Computed values

HSE06 (partly with r2SCAN force constants) + T-matrix and Boltzmann transport predicts that an iron interstitial (Fe_i) in 3C-silicon carbide (space group F-43m, #216) (charge state +2, free-carrier scattering neglected, defect concentration 1 × 10²⁰ cm⁻³) (remark: the same calculation in r2SCAN missed its lab check on dopants that give free carriers; the defect's scattering is probably a little low; may not be converged in the phonon mesh) has a lattice thermal conductivity at 200 K of 388 W/(m K), a lattice thermal conductivity at 400 K of 207 W/(m K) and a lattice thermal conductivity at 600 K of 146 W/(m K). ωB97X-D3(BJ) predicts that the saddle point for the gas-phase MoO2Br2 + N2H4 → MoO2(NH2NH)Br + HBr protonolysis reaction (step 2 of the 2-step path with 2S+1 = 1) has a H-Br distance (bond that the reaction forms) of 1.65 Å and a H-Br Mayer bond order (bond that the reaction forms) of 0.66. ωB97M-V//ωB97X-D3(BJ) predicts that the fragmentation of gaseous MoF3Cl2⁺ to MoF2Cl2⁺ and a neutral F atom (remark: not checked against measurements) has a dissociation energy at 0 K of 3.03 eV. r2SCAN predicts that an In atom (bonded to 6 O; 3.63 Å from the defect) at an O vacancy holding two H (charge +2; as one H on metal and a hydroxyl; the missing O was bonded to 2 In and 1 Ga; nearest metals Ga at 1.9 Å, In at 2.0 Å, In at 2.3 Å, Ga at 3.3 Å and Zn at 3.6 Å) in amorphous InGaZnO4 quenched at 3 K/ps (remark: not checked against measurements; a learned potential made the glass; without the cell's charged background, about 0.2 eV higher per unit of positive charge; with the core hole its sign may differ) has an initial-state In 1s binding-energy shift (relative to its element's mean in the defect-free film) of -0.07 eV and an initial-state In 1s binding-energy shift (relative to the same atom without the defect) of 0.06 eV. B2GP-PLYP-D3(BJ)//ωB97X-D3(BJ) predicts that gaseous SbFBr2 (name: dibromofluoroantimony) (remark: not checked against measurements) has a vertical ionization energy of 10.32 eV, an adiabatic ionization energy of 10.06 eV, a vertical electron affinity of 0.47 eV, an adiabatic electron affinity of 1.87 eV and an anion vertical detachment energy of 3.50 eV. PBEsol ΔSCF on r2SCAN geometries gives an O atom (bonded to 2 Hf at 1.98 to 2.00 Å and 1 La at 2.21 Å; bonded to the added La; 2.4 Å into the monoclinic HfO2(010) from the electrode's outer plane) at La on Ti's site (0.5 Å outside the electrode's outer plane) in a stack of TiN(001)/m-HfO2(010)/TiN(001) stack with 3.7 extra O atoms per nm² (remark: atoms' shifts narrowly missed their lab check; one small model of the interface; the oxide's binding energies are probably too high) a core-level O 1s binding energy (from the Fermi level, calibrated to one measured line) of 530.47 eV. r2SCAN predicts that substitutional boron adjacent to substitutional platinum (BSi–PtSi) in Si (silicon) (charge 0, Cs but nearly C3v symmetry, local vibrational mode: the highest of 2, mainly a stretch of Si-B) has an isotope shift of the harmonic wavenumber (¹⁰B in place of ¹¹B at the defect's B) of 23.2 cm-1 and an isotope shift of the harmonic wavenumber (³⁰Si in place of ²⁸Si at a Si 2.05 Å from the defect's B) of -3.4 cm-1. scalar-relativistic PBE0 predicts that a single gas-phase pair of neutral Sb and Pb atoms (lowest-energy state found, classical scattering from the repulsive branch, as a function of c.m. collision energy) (remark: not checked against measurements) has a momentum-transfer cross section (at 100 eV) of 5.98 Å², a momentum-transfer cross section (at 300 eV) of 3.97 Å², a momentum-transfer cross section (at 1000 eV) of 2.32 Å² and a momentum-transfer cross section (at 3000 eV) of 1.30 Å². HSE06 predicts that La-doped wurtzite AlN with La on 25% of cation sites, confined to alternate (0001) planes (monodomain state, Al36La12N48 cell at its equilibrium lattice parameters) (remark: not checked against measurements) has a piezoelectric constant e33 of 0.70 C/m², a piezoelectric constant e31 of -0.39 C/m², a piezoelectric constant e15 of -0.62 C/m² and a piezoelectric constant e31,f of a clamped film of -0.63 C/m². rev-vdW-DF2//r2SCAN+rVV10 gives the reaction HfCp(NMe2)3 → Hf(C5H5)(NMe2)2* + NMe2* (HfCp(NMe2)3 = (cyclopentadienyl)tris(dimethylamido)hafnium) at a full inhibitor layer of ethanol (bound by EtOH → C2H5O* + ½ H2; 6.7 per nm²) on clean tungsten (110) surface (cell footprint 1.48 nm²) (remark: not checked against measurements; from a constrained structure, not a true saddle; the inhibitors move aside, over an unknown barrier) a transition-state energy (relative to the separated reactants) of 4.76 eV, an activation barrier (from the adsorbed state) of 5.42 eV and a shift of the transition-state energy by the inhibitor (inhibited less uninhibited surface, each at its best site) of 7.14 eV. r2SCAN gives a Ga atom (neighbours O at 1.82, 1.82 and 1.87 Å; nearest metal Zn at 2.71 Å; 1.87 Å from the defect) at an O vacancy (charge +1; the missing O was bonded to 2 Ga and 1 Zn; nearest metals Ga at 1.9 Å, Zn at 2.2 Å, Ga at 2.9 Å, Ga at 3.0 Å and Ga at 3.6 Å) in amorphous Ga-Zn-O with Ga:Zn = 1:1 (remark: a learned potential made the glass; this form is never the stable one in HSE06) a net s spin on the atom (in its PAW sphere) of 0.040 electrons, a net p spin on the atom (in its PAW sphere) of 0.075 electrons and a net d spin on the atom (in its PAW sphere) of 0.015 electrons. HSE06 gives an As dangling bond (backed by one As, one Ga and one In) with added H near the interface of Al2O3 on As-terminated In0.5Ga0.5As(001) (d = 0.9 Å into In0.5Ga0.5As, interface 1: upper As-term. In0.5Ga0.5As(001)/Al2O3) (remark: one site in one model; a lower structure may be missing; the defect moves or rebonds away from this site; not checked against measurements) a binding energy (positive if bound) relative to a free H atom (charge -1 before and after) of 1.80 eV. ωB97M-V/SMD//B3LYP-D4 gives hydrolytic Si–N scission mediated by aqueous H3PO4 in a Si(NH2)F2-NHSiH3 cluster representing silicon nitride (3 added explicit waters, c(etchant) = 1 mol/L, along the associative path) (remark: this method missed its lab check) a Gibbs energy of the seventh intermediate relative to the separated reactants (adduct, 25 °C) of -56.7 kJ/mol, a Gibbs energy of the eighth transition state relative to the separated reactants (Si-N breaks, 25 °C) of -10.9 kJ/mol and a Gibbs energy of the product complex relative to the separated reactants (25 °C) of -63.9 kJ/mol. r2SCAN gives an O atom (bonded to 1 Ga and 2 Zn at 1.82 to 2.04 Å) in amorphous 1:2:1 indium-gallium-zinc oxide (pristine, quenched model 3) (remark: such values missed their lab check; a learned potential made the glass; the sign means little, as η is near 1) a quadrupole coupling C_Q of ¹⁷O of 4.38 MHz and a field-gradient asymmetry η of 0.91. r2SCAN on HSE06 geometries gives tungsten at the titanium position (WTi) in rutile titanium dioxide (space group P42/mnm, #136) (charge +1, spin 1/2, about D2h symmetry, nucleus: O with 1 W at 1.92 Å and 2 Ti at 2.05 Å, 1.92 Å from the atom with the most spin, mean of 2 alike) (remark: in a test radical the isotropic part was over 25% off the all-electron value) an isotropic ¹⁷O hyperfine coupling a of 1.68 MHz and an axial ¹⁷O hyperfine coupling b (A∥ = a + 2b) of 0.99 MHz. PBE0-D3(BJ) predicts that the gas-phase reaction GeF4(NHMe2) → GeF4 + HNMe2 (remark: not checked against measurements) has a bond dissociation enthalpy at 298 K of 90.0 kJ/mol and a reaction entropy at 298 K and 1 bar of 162 J/(mol K). HSE06 predicts that Ce on Li's site in ferroelectric LiNbO3 (space group R3c) (remark: less sure for a partly filled d or f shell; the host's gap is unsure; not checked against measurements) has a transition level above valence band (+3/+2) of 2.95 eV, a transition level below conduction band (+3/+2) of 2.28 eV, a transition level above valence band (+2/+1) of 4.44 eV and a transition level below conduction band (+2/+1) of 0.79 eV. ωB97M-V//ωB97X-D3(BJ) predicts that the gas-phase dissociative electron attachment e⁻ + InMe2(vinyl) → InMe2⁻ + C2H3 (remark: not checked against measurements) has a thermochemical threshold energy at 0 K of 1.87 eV. rev-vdW-DF2 with HSE06 band edges predicts that lanthanum at the titanium position (LaTi) in tetragonal barium titanate (μ_i = μ_i(pure element) for every species) (remark: the perfect host is probably unstable at 0 K; not checked against measurements) has a formation energy with Fermi level in mid gap of 2.81 eV and a most stable charge with Fermi level in mid gap of -1 e. r2SCAN+rVV10 gives the reaction CH3* → CH2* + H* (decomposition of an adsorbed fragment; the group's H moves to a surface N atom that is three or more bonds from its site, and its C atom bonds to a surface Ga atom that is two bonds from its site) at two bonded surface atoms (Ga-CH3 and N-H) on otherwise clean GaN(10-10) (1.32 nm² cell) (remark: this method missed its lab check on barriers) an activation barrier of 2.32 eV and a reverse barrier of 2.16 eV. optB88-vdW//rev-vdW-DF2 gives the reaction Ti(NH3)Cl4* → Ti(HCl)(NH2)Cl3* on N/Ti-terminated TiN(100) (remark: the same calculation in rev-vdW-DF2 missed its lab check) an activation barrier from the adsorbed reactant of 1.54 eV. HSE06 ΔSCF on r2SCAN+rVV10 geometries predicts that an O atom (in HO2; bonded to O, and to 2 Zr of the surface; accepting an H bond from O) of reacted H2O2 (split into HO2 (on Zr) and H (on O)) on OH-terminated m-ZrO2(-111) (4.5 bridging OH nm⁻²) (adsorbed at a surface density of 0.75 × 10¹⁴ per cm²) (remark: its lab check passed, but had no case like this; other products may be lower; less sure, as electrons probably drifted into a level that the hole pulls down) has a core-level O 1s binding energy (from the vacuum level of the adsorbate-free surface, calibrated to one measured line) of 537.02 eV and a core-level O 1s binding-energy shift (relative to the substrate's own line) of 2.38 eV. r2SCAN predicts that the Cu vacancy on Al-terminated C2/m CuAl(11-1) (lowest-energy (1×1) reconstruction found, cell with β = 125°) (remark: this method missed its lab check on pure metals' adatoms; its lowest form is Al vacancy plus Al on Cu's site; a lower path may exist; this form of the face wouldn't be stable in equilibrium) has a migration barrier (along [1-10]) of 1.44 eV, a saddle-point energy relative to the unreconstructed defect (along [1-10]) of 0.88 eV, a migration barrier (across [1-10]) of 2.00 eV and a saddle-point energy relative to the unreconstructed defect (across [1-10]) of 1.43 eV. RPBE//rev-vdW-DF2 gives CNH2* → NH2* + C* on Si-terminated IrSi(011) (b < a < c setting) (remark: not checked against measurements) a reaction energy (each species adsorbed separately) of 0.54 eV.